Calculated properties

At the DFT (PBEsol) level, Fe2PdMn (P3m1) (remark: not the ground state; doubtful) shows a length of lattice vector a of 2.561 Å, a cell length c of 8.134 Å, a mass per unit volume of 9.812 g/cm³, an average nearest-neighbor distance ⟨d_NN⟩ of 2.424 Å, a shortest Mn–neighbor distance in the first coordination shell of 2.341 Å and a maximum first-shell Mn–neighbour separation r_max of 2.625 Å.